{"formula": "AlSr₃As₃", "sg": "Cmce", "case": "V(Sr)⁰ defect, 8f site at (0, 0.17, 0.15), Sr-rich conditions", "xc": "r2SCAN+rVV10", "E_f (unrelaxed) [eV]": 5.27, "ΔM_tot [μB]": 0.0}
{"formula": "stannite HgCu₂GeS₄", "sg": "I4̄2m", "case": "V(Hg)⁰ defect, Hg-rich conditions", "xc": "DFT (r2SCAN)", "E_f (unrelaxed) [eV]": 1.14, "ΔM_tot [μB]": 0.0}
{"formula": "Cs2SiP2", "sg": "Ibam", "case": "neutral Cs vacancy, Cs-rich", "xc": "r2SCAN+rVV10", "E_f (unrelaxed) [eV]": 2.17}
{"formula": "wolframite-type NbGaO₄", "case": "V(O)⁰ defect, at (0.27, 0.39, 0.42), Wyckoff 4g, in the O-rich regime", "xc": "DFT (r2SCAN)", "E_f (unrelaxed) [eV]": 5.83, "ΔM_tot [μB]": 0.0}
{"formula": "perovskite GaYO₃", "sg": "Pnma", "case": "V(Y)⁰ defect, Y-rich conditions", "xc": "DFT (r2SCAN)", "E_f (unrelaxed) [eV]": 15.57, "ΔM_tot [μB]": 1}
{"formula": "wurtzite GaN", "sg": "P6₃mc", "case": "V(N)⁰ defect, N-rich conditions", "xc": "DFT (r2SCAN)", "E_f (unrelaxed) [eV]": 4.05}
{"formula": "Cu₂YLaO₂Te₂", "sg": "P4mm", "case": "V(Cu)⁰ defect, Cu-rich conditions", "xc": "DFT (r2SCAN)", "E_f (unrelaxed) [eV]": -0.12}
{"formula": "Pt₂BaP₃", "sg": "P2₁/c", "case": "V(Pt)⁰ defect, Pt-rich growth, Wyckoff site 2b at x = 0.5, y = 0, z = 0", "xc": "DFT (r2SCAN)", "E_f (unrelaxed) [eV]": 2.11, "ΔM_tot [μB]": 0.0}
{"formula": "chalcopyrite MgSiAs2", "sg": "I-42d", "case": "neutral As vacancy, As-rich", "xc": "DFT (r2SCAN)", "E_f (unrelaxed) [eV]": 3.42, "ΔM_tot [μB]": 1}
{"formula": "Sn₂InBr₅", "sg": "I4/mcm", "case": "V(In)⁰ defect, In-rich conditions", "xc": "r2SCAN+rVV10", "E_f (unrelaxed) [eV]": 2.07}
{"formula": "Y3SbO7", "sg": "Cmcm", "case": "neutral Sb vacancy, Sb-rich", "xc": "DFT (r2SCAN)", "E_f (unrelaxed) [eV]": 14.14, "ΔM_tot [μB]": 3}
{"formula": "In₂Cu₂O₅", "sg": "Pna2₁", "case": "V(O)⁰ defect, lattice site 4a (0.12 0.19 0.55), μ_O at the O-rich limit", "xc": "DFT (r2SCAN)", "E_f (unrelaxed) [eV]": 3.50}
{"formula": "Al₄IrNiCo₂", "sg": "R3̄m", "case": "V(Co)⁰ defect, Co-rich conditions", "xc": "DFT (r2SCAN)", "E_f (unrelaxed) [eV]": 0.96, "ΔM_tot [μB]": 1.9}
{"formula": "LaInOSe2", "sg": "Aem2", "case": "neutral O vacancy, O-rich", "xc": "DFT (r2SCAN)", "E_f (unrelaxed) [eV]": 6.19, "ΔM_tot [μB]": 0.0}
{"formula": "WBa₂O₃F₄", "sg": "Cc", "case": "V(F)⁰ defect, lattice site 4a (0.0 0.15 0.38), μ_F at the F-rich limit", "xc": "DFT (r2SCAN)", "E_f (unrelaxed) [eV]": 5.93, "ΔM_tot [μB]": 1}
{"formula": "anticotunnite Mg₂Si", "case": "V(Mg)⁰ defect, 4c site (0.03, 0.25, 0.17), under Mg-rich conditions", "xc": "DFT (r2SCAN)", "E_f (unrelaxed) [eV]": 1.71}